Simulation summary

With r2SCAN+rVV10, we obtain for CsRuC3N3 (P4bm) a scattering efficiency of the strongest Raman line between 1800 and 2800 cm⁻¹ of 2182.6 10⁻⁹ per cm and steradian.